Task: estimate the one-shot HSE06 on r2SCAN+rVV10 orbitals and geometries result for a free-standing (100) film of 8 cation layers cut from anatase (I41/amd) TiO2 (bare) (remark: this method missed its lab check; the k-mesh can miss a band edge).
Answer: ionisation energy (from the bulk band edge, mean of both faces) 8.10 eV